{"compound": "low-density amorphous structure of InGaZnO4 at 4.75 grams per cubic centimetre", "system": "In atom (neighbours O at 2.00, 2.06, 2.09 and 2.13 Å; nearest metal In at 3.26 Å; 2.4 Å from the defect) at an O vacancy (charge +2; the missing O was bonded to 3 In and 1 Ga; nearest metals In at 2.4 Å, In at 2.6 Å, Ga at 2.7 Å, In at 3.0 Å and Zn at 3.6 Å)", "method": "r2SCAN ΔSCF", "remark": "not checked against measurements; a learned potential made the glass; the structure isn't a minimum in HSE06; includes a lasting rearrangement of the glass; without the cell's charged background, about 0.2 eV higher per unit of positive charge", "core-level In 3d binding-energy shift (relative to its element's mean in the defect-free film) [eV]": 0.57}